PBE+D3(BJ) run on Hf2Sn3S7Se3 (P3m1, No. 156) finished: calculated widest gap near the Fermi level = 0.554 eV, calculated gap between filled and empty levels = 0.554 eV
DFT (PBEsol) run on ordered Hf0.5Zr0.5GeO4 (P2, No. 3) finished: bulk modulus = 180 GPa
HSE06@PBE run on ZnCd3Se4 (I-42m), sheet, 3 layers finished: calculated smallest direct gap = 1.905 eV
DFT (PBE) run on Pb3SSeTe (P3m1), (11-20) surface, 6.5 Å film finished: electron affinity = 3.9 eV
DFT (PBEsol) run on ScInN2, (010) film, about 8 Å thick ({110} on the underlying cubic axes), with Ga for the outermost Sc finished: density of states within about 0.2 eV of the Fermi level = 0.241 states/eV per atom
DFT (PBEsol) run on MgSnO2 (P21/m), (010) surface, 7.0 Å film finished: mean distance to the nearest neighbour = 2.023 Å, distance between the film's outermost nuclei = 5.287 Å, shortest distance between two atoms = 1.965 Å
r²SCAN+rVV10 run on rhombohedral graphite (C) (R-3m, No. 166), 2D form, 3 layers finished: cleavage energy = 0.4 J/m2
DFT (PBE) run on TaAsP (C2/m) (remark: doubtful: it includes the strain energy of another functional's geometry) finished: energy of formation = -0.6 eV/atom